At the HSE06 level, Si₄Ge₃C (P4̄3m) (remark: doubtful: it includes the strain energy of another functional's geometry) shows a mixing energy relative to SiC and SiGe in the F4̄3m structure of 292.0 meV/atom.